Calculated properties

C on N's site next to C on N's site in wurtzite AlN in P63mc (charge -1, spin 1/2, about Cs symmetry, nucleus: Al with 2 N at 1.89 Å and 2 C at 1.94 to 1.97 Å, 1.97 Å from the atom with the most spin) was studied in DD-PBE0 on HSE06 geometries (remark: the isotropic part lacks core polarization), where its a_iso(²⁷Al) equals -63.0 MHz and its ²⁷Al anisotropic hyperfine constant b (A∥ = a + 2b) equals 13.9 MHz.
Niobium on the aluminum site in α-aluminium oxide (charge +1, spin 1/2, about C1 symmetry, nucleus: Al with 6 O at 1.82 to 2.01 Å, 2.87 Å from the atom with the most spin) was studied in DD-PBE0 on HSE06 geometries (remark: the isotropic part lacks core polarization), where its a_iso(²⁷Al) equals 13.2 MHz and its ²⁷Al anisotropic hyperfine constant b (A∥ = a + 2b) equals 0.73 MHz.